CoNiSi4 [C2/m], (100) surface, 18.5 Å film; r²SCAN; work function Φ 5.1 eV
TiTaGe2Si2 [C2], (100) surface, 8.5 Å film; PBEsol; work function Φ 4.4 eV
zirconium disilicide(110) [Fddd], slab thickness = 11.0 Å; rev-vdW-DF2; work function Φ 4.1 eV [experiment: ZrSi2 (Cmcm): work function = 3.95 eV]
Ag2NiSn [P4/nmm], (100) surface, 6.2 Å film; PBEsol; work function Φ 4.5 eV
arsenopyrite-type cobalt diantimonide(001), slab thickness = 11.7 Å; PBE; work function Φ 4.5 eV
NiAg3(111) [Pm-3m], slab thickness = 6.8 Å; PBEsol; work function Φ 4.8 eV
WReMoS6, two-dimensional (2D) nanosheet; PBEsol; work function Φ 4.0 eV
cobalt, (111)-cut slab, film thickness ~8 Å; RPBE; work function Φ 4.8 eV
IrCo3(110) [Cmc21], slab thickness = 4.4 Å; PBE; work function Φ 4.8 eV
Ni3Al4(001) [C2/m], slab thickness = 4.5 Å; PBEsol; work function Φ 4.5 eV
SnCdTe2(11-20) [R-3m], slab thickness = 6.5 Å; PBE; work function Φ 4.5 eV
ZrSnS2Se2 [P2/m], sheet, 1 layer; PBE+D3(BJ) (remark: doubtful); work function Φ 6.2 eV